Computed values

Formula; Case; Functional; Remark; Result
dried amorphous SiO2, with strained, exposed Si and 1.4 free OH per nm²; "Cl atom (in C3H7Cl2Si; bonded to Si; accepting an H bond from O; one of 2 alike) of reacted Si(nPr)Cl3 (split into C3H7Cl2Si (on O) and Cl (on Si)), coverage 0.69 per nm²"; PBEsol ΔSCF on r2SCAN+rVV10 geometries; "not checked against measurements; one small patch, and a learned potential made the glass; the surface is metastable, as it has a lower form; other products may be lower"; core-level Cl 2p3/2 binding-energy shift (relative to Cl bonded to Si in gaseous Si(nPr)Cl3) -0.43 eV
pristine AlN(10-10); Cl atom (bonded to Al of the surface) of reacted SiMe3Cl (split into C3H9Si (on Al and N) and Cl (on Al)), coverage = 1.08/nm2; HSE06 ΔSCF on r2SCAN+rVV10 geometries; "not checked against measurements; other products may be lower"; shift in chlorine 2p3/2 binding energy from that of chlorine bonded to silicon in trimethylchlorosilane (TMCS) vapor -1.88 eV
pristine TiN(100); Cl atom (bonded to Ti of the surface) of reacted SiMe3Cl (split into C3H9Si (on N and Ti) and Cl (on Ti)), coverage = 0.86/nm2; RPBE ΔSCF on r2SCAN+rVV10 geometries; "not checked against measurements; other products may be lower"; core-level Cl 2p3/2 binding-energy shift (relative to Cl bonded to Si in gaseous SiMe3Cl, after adding the adsorbate-free surface's work function) -4.44 eV
pristine surface of amorphous Al2O3; Cl atom (bonded to Al, and to Al of the surface) of intact adsorbed AlMe2Cl, coverage = 0.90/nm2; HSE06 ΔSCF on r2SCAN+rVV10 geometries; "not checked against measurements; one small patch, and a learned potential made the glass; at best metastable, as a reacted form is lower"; core-level Cl 2p3/2 binding-energy shift (relative to Cl bonded to Al in gaseous AlMe2Cl) 0.11 eV
pristine InP(110); Cl atom (bonded to In of the surface) of reacted Cl2 (split into Cl (on In) and Cl (on P)), coverage = 0.68/nm2; r2SCAN ΔSCF on r2SCAN+rVV10 geometries; "not checked against measurements; other products may be lower"; "ΔEB(Cl 2p3/2) relative to Cl-bound Cl in Cl2 gas -5.40 eV; initial-state contribution to the Cl 2p3/2 core-level shift relative to Cl bonded to Cl in gas-phase Cl2 -2.85 eV; core-hole relaxation part of ΔEB(Cl 2p3/2) w.r.t. Cl bound to a neighbouring Cl in gas-phase Cl2 -2.55 eV"
bare m-HfO2(001) surface; Cl atom (bonded to 2 Hf of the surface) of reacted BCl3 (split into BCl2 (on Hf and O) and Cl (on Hf)), coverage = 0.95/nm2; PBEsol ΔSCF on r2SCAN+rVV10 geometries; "not checked against measurements; the surface is metastable, as it has a lower form; other products may be lower"; Cl 2p3/2 binding energy shift relative to Cl bonded to B in gas-phase BCl3 -2.63 eV
pristine β-Si3N4(0001); "Cl atom (in ClH2Si; bonded to Si, and to Si of the surface) of reacted SiH2Cl2 (split into ClH2Si (on N and Si) and Cl (on Si)), coverage = 0.67/nm2"; r2SCAN ΔSCF on r2SCAN+rVV10 geometries; "not checked against measurements; the surface is metastable, as it has a lower form; other products may be lower"; "Cl 2p3/2 binding energy shift relative to Cl bonded to Si in gas-phase SiH2Cl2 0.11 eV; initial-state Cl 2p3/2 chemical shift referenced to Si-bonded Cl in the free SiH2Cl2 molecule 1.83 eV; Cl 2p3/2 final-state shift (screening part only) vs. Si-bonded Cl in SiH2Cl2(g) -1.72 eV"
bare Si(100), with buckled dimers (p(2×2)); "Cl atom (bonded to Si; Cl-Si 2.26 Å) of intact adsorbed Si2Cl6, coverage 0.85 per nm²"; HSE06 ΔSCF on r2SCAN+rVV10 geometries; "not checked against measurements; at best metastable, as a reacted form is lower"; Cl 2p3/2 binding energy shift relative to Cl bonded to Si in gas-phase Si2Cl6 -3.38 eV
pristine tungsten (110) substrate; "Cl atom (bonded to Hf, and to W of the surface; one of 3 alike) of intact adsorbed HfCl4, coverage = 0.88/nm2"; r2SCAN ΔSCF on r2SCAN+rVV10 geometries; not checked against measurements; "chemical shift of the chlorine 2p3/2 binding energy relative to chlorine bonded to hafnium in HfCl4 vapour, corrected by adding the work function of the adsorbate-free surface -2.52 eV; initial-state Cl 2p3/2 chemical shift referenced to Hf-bonded Cl in the free HfCl4 molecule, after adding the surface's pre-adsorption work function 0.13 eV; Cl 2p3/2 final-state shift (screening part only) vs. Hf-bonded Cl in HfCl4(g), after adding the adsorbate-free surface work function -2.65 eV"
(2×2) phase of fcc-site O on Ir(111) at 1/4 ML coverage; "Cl atom (in CH3Cl2Si; bonded to Si) of reacted SiMeCl3 (split into CH3Cl2Si (on Ir and O) and Cl (on Ir)), coverage = 0.98/nm2"; RPBE ΔSCF on r2SCAN+rVV10 geometries; "not checked against measurements; other products may be lower"; core-level Cl 2p3/2 binding-energy shift (relative to Cl bonded to Si in gaseous SiMeCl3, after adding the adsorbate-free surface's work function) -1.31 eV
bare MgO(100); "Cl atom (bonded to Hf, and to Mg of the surface; one of 4 alike) of intact adsorbed HfCl4, coverage 0.71 per nm²"; PBEsol ΔSCF on r2SCAN+rVV10 geometries; "not checked against measurements; a bond of the surface opens"; Cl 2p3/2 binding energy shift relative to Cl bonded to Hf in gas-phase HfCl4 -2.60 eV
pristine molybdenum (110) substrate; "Cl atom (in Cl3Ta; bonded to Ta, and to Mo of the surface) of reacted TaCl5 (split into Cl3Ta (on Mo) and 2 × Cl (on Mo)), coverage = 0.89/nm2"; r2SCAN ΔSCF on r2SCAN+rVV10 geometries; "not checked against measurements; other products may be lower"; "Cl 2p3/2 XPS chemical shift (work function of the adsorbate-free surface added) from the average of the chemically distinct Cl atoms bonded to Ta in gas-phase TaCl5 -1.98 eV; initial-state part of the Cl 2p3/2 shift (relative to Cl bonded to Ta in gaseous TaCl5, the mean over its unlike such atoms, after adding the adsorbate-free surface's work function) 0.41 eV; final-state (screening) part of the Cl 2p3/2 shift (relative to Cl bonded to Ta in gaseous TaCl5, the mean over its unlike such atoms, after adding the adsorbate-free surface's work function) -2.39 eV"
pristine RuAl(110); "Cl atom (in Cl2MoO2; bonded to Mo) of reacted MoO2Cl2 (split into Cl2MoO (on Al and Ru) and O (on Al and Ru)), coverage = 1.00/nm2"; PBEsol ΔSCF on r2SCAN+rVV10 geometries; "not checked against measurements; other products may be lower"; chemical shift of the chlorine 2p3/2 binding energy relative to chlorine bonded to molybdenum in MoO2Cl2 vapour, corrected by adding the work function of the adsorbate-free surface -3.53 eV
clean C54-TiSi2(001) slab; "Cl atom (bonded to Ti of the surface; one of 3 alike) of reacted Si2Cl6 (split into Cl2Si2 (on Si and Ti), 3 × Cl (on Ti) and Cl (on Si and Ti)), coverage = 0.64/nm2"; r2SCAN ΔSCF on r2SCAN+rVV10 geometries; "not checked against measurements; the thin slab distorts; the surface is metastable, as it has a lower form; other products may be lower"; "chemical shift of the chlorine 2p3/2 binding energy relative to chlorine bonded to silicon in Si2Cl6 vapour, corrected by adding the work function of the adsorbate-free surface -4.94 eV; initial-state Cl 2p3/2 chemical shift referenced to Si-bonded Cl in the free Si2Cl6 molecule, after adding the surface's pre-adsorption work function -2.10 eV; Cl 2p3/2 final-state shift (screening part only) vs. Si-bonded Cl in Si2Cl6(g), after adding the adsorbate-free surface work function -2.84 eV"
pristine surface of amorphous InGaZnO4; Cl atom (bonded to Si, and to Zn of the surface) of intact adsorbed SiMe3Cl, coverage = 0.86/nm2; HSE06 ΔSCF on r2SCAN+rVV10 geometries; "not checked against measurements; one small patch, and a learned potential made the glass; at best metastable, as a reacted form is lower"; shift in chlorine 2p3/2 binding energy from that of chlorine bonded to silicon in trimethylchlorosilane (TMCS) vapor 0.94 eV
pristine rhodium (111) substrate; "Cl atom (in Cl3Hf; bonded to Hf) of the adsorbed product of the step HfCl4 → HfCl3* + Cl*, coverage = 1.01/nm2"; r2SCAN ΔSCF on r2SCAN+rVV10 geometries; "not checked against measurements; the product may have lower forms"; "chemical shift of the chlorine 2p3/2 binding energy relative to chlorine bonded to hafnium in HfCl4 vapour, corrected by adding the work function of the adsorbate-free surface -2.47 eV; initial-state Cl 2p3/2 chemical shift referenced to Hf-bonded Cl in the free HfCl4 molecule, after adding the surface's pre-adsorption work function -0.52 eV; Cl 2p3/2 final-state shift (screening part only) vs. Hf-bonded Cl in HfCl4(g), after adding the adsorbate-free surface work function -1.95 eV"